First-principles data

1. BaO [P4/nmm], using the PbO cell parameters: PBE+D3(BJ) hole effective mass (harmonic mean over directions) 1.537 m_e
2. Mg2Pb3S4Se [Imm2]: PET-MAD-S 1.6 (machine-learned potential) frequency of the lowest Γ-point optical mode (negative values denote imaginary frequencies) -96.27 1/cm
3. Ir2PdNiSi4 [Pm]: SevenNet-0 (machine-learned potential) (remark: doubtful: it relaxed to a cell whose proportions differ from the given one's by over 8%; without LO-TO splitting) highest phonon wavenumber at q = 0 (without LO–TO splitting) 380 1/cm
4. BrCsI2Sn perovskite [P4/mmm], +0.75% [100] uniaxial strain: PET-MAD-S 1.6 (machine-learned potential) cell volume per atom 45.3 Å³/atom
5. AlO3Y [P3m1]: SevenNet-l3i5 (machine-learned potential) Hill shear modulus 40.53 GPa, isotropic Young's modulus in the Voigt–Reuss–Hill (VRH) scheme 104.7 GPa, C11 248.1 GPa, C12 114.2 GPa, C13 49.61 GPa, C33 59.24 GPa
6. Pb7Zr10 [P-31m]: SCAN DOS within ~0.4 eV of E_F 0.623 states/eV per atom
7. Co2MgTi2 [P4/mbm]: DFT-PBE net spin moment 0.00 Bohr magnetons per atom
8. SrAgPO4 [Cmcm], on the lattice of CaAgPO4: HSE06@PBE calculated band-gap energy 3.77 eV
9. CoFe3Li4O8 [R-3m]: DFT-PBEsol unit cell dimension a 5.767 angstrom, cell length c 14.40 angstrom, density 4.591 g/cm³, mean nearest-neighbour (NN) spacing 1.997 angstrom, smallest first-neighbour distance of cobalt 1.935 angstrom, first-shell Co bond distance (max.) 1.935 angstrom
10. cubic BP, -1% [110] uniaxial strain: CHGNet 0.3.0 (machine-learned potential) frequency of the lowest Γ-point optical mode (negative values denote imaginary frequencies) 493.6 1/cm
11. CuAu-ordered GaAlAs2 [P-4m2], -1% biaxial strain in the (001) plane: DFT-PBE electron effective mass 0.07 m_e
12. BaHf2O6Pb [I4mm]: PW91 electron effective mass 0.43 m_e